Simulation summary

- B solute at the Σ3 (112)[1-10] STGB in fcc Rh, solute concentration at the boundary of 1 atom/0.71 nm²: r²SCAN (remark: not checked against measurements) E_seg^FS (interstitial site in bulk Rh → most stable site on either fracture surface, negative = bound) -0.96 eV
- N solute at the CSL-matched Rh(111)‖Ti(0001) interface, one solute atom per 1.00 nm², with Ti strained 1.6% and 1.6% to fit a 16:13 surface-cell match at 13.9° rotation: r²SCAN (remark: not checked against measurements; an idealized interface, with no sites tried inside the Ti; a lower, rearranged form isn't counted; the conductor would break within itself first) free-surface segregation energy from an interstitial site in bulk Rh (negative if bound) (solute on the Ti fracture surface) -4.79 eV
- N solute at the Rh(111)∥bcc-Ta(110) CSL interface, one solute atom per 0.75 nm², with Ta strained -0.4% and -2.4% to fit a 6:5 surface-cell match at 19.5° rotation: r²SCAN (remark: not checked against measurements; an idealized interface, with no sites tried inside the Ta; the host has moments that may be an artifact; the conductor would break within itself first) free-surface segregation energy from an interstitial site in bulk Rh (negative if bound) (solute on the Ta fracture surface) -4.88 eV
- B at the coincidence interface of Rh(111) with cubic (3C) SiC(111) terminated by Si, areal solute density 1/0.75 nm⁻², commensurate 4:3 surface cells, θ = 30°, ε(SiC) = 0.7%, 0.7%: r²SCAN (remark: not checked against measurements; an idealized interface, with no sites tried inside the SiC; a lower, rearranged form isn't counted; the conductor would break within itself first) free-surface segregation energy from an interstitial site in bulk Rh (negative if bound), solute on the Rh fracture surface -0.32 eV
- interfacial N in the Rh(111)/Si3N4(0001) coincidence interface (beta polymorph of Si3N4), areal solute density 1/1.56 nm⁻², commensurate 25:3 surface cells, θ = 30°, ε(Si3N4) = 2%, 2%: r²SCAN (remark: not checked against measurements; an idealized interface, with no sites tried inside the Si3N4; the host has moments that may be an artifact; may not be fully relaxed; includes a transfer of charge that parted faces wouldn't have) surface segregation energy of an interstitial solute from bulk Rh onto the Si3N4 fracture surface (< 0 when bound) -0.12 eV
- H at the coincidence-site interface joining Rh(111) to TiN(001), areal solute density 1/1.00 nm⁻², commensurate 16:11 surface cells, θ = 4.3°, ε(TiN) = 2.4%, -0.8%: r²SCAN (remark: not checked against measurements; an idealized interface, with no sites tried inside the TiN; the host has moments that may be an artifact) free-surface segregation energy from an interstitial site in bulk Rh (negative if bound), solute on the Rh fracture surface -0.87 eV
- H at the Rh/TaN coincidence phase boundary, (111) plane of Rh against the Ta-terminated (0001) plane of WC-type TaN, areal solute density 1/1.00 nm⁻², commensurate 16:13 surface cells, θ = 13.9°, ε(TaN) = 1.5%, 1.5%: r²SCAN (remark: not checked against measurements; an idealized interface, with no sites tried inside the TaN; the host has moments that may be an artifact; the conductor would break within itself first) free-surface segregation energy from an interstitial site in bulk Rh (negative if bound), solute on the Rh fracture surface -0.88 eV
- H impurity at a coherent Rh(111)–Ru(0001) interface, one solute atom per 0.75 nm², with Ru strained -0.6% and -0.6% to fit a 1:1 surface-cell match at 0° rotation: r²SCAN (remark: not checked against measurements; an idealized interface, with no sites tried inside the Ru; the host has moments that may be an artifact; the conductor would break within itself first) free-surface segregation energy from an interstitial site in bulk Rh (negative if bound), solute on the Rh fracture surface -0.87 eV